| crystal | system | functional | remark | nuclear quadrupole coupling constant C_Q of ¹⁷O [MHz] | EFG asymmetry parameter η |
|---|---|---|---|---|---|
| a-InGaZnO4 cooled at a rate of 3 × 10¹² K/s | O atom (bonded to 2 In, 1 Ga and 1 Zn; 3.48 Å from the defect) at an O vacancy holding one H (charge +1; as H on metal; the missing O was bonded to 2 Ga and 1 Zn; nearest metals Ga at 1.8 Å, Ga at 2.0 Å, Zn at 2.7 Å, Zn at 2.9 Å and Zn at 3.2 Å) | r2SCAN | such values missed their lab check; a learned potential made the glass; the sign means little, as η is near 1 | 2.14 | 1 |